Simulation summary

compound, space group, system, theory, remark, result
NaYMgWO6, P21, (001) surface, DFT-r2SCAN, may be polar, specific surface energy 1.85 J/m2
orthorhombic RuTiO4, Cmmm, -, DFT-r2SCAN, -, density 5.59 g cm⁻³; energy above the lowest-energy combination of other phases 62 meV atom⁻¹; cohesion energy 5.92 eV atom⁻¹; N(EF) 0.10 per eV per atom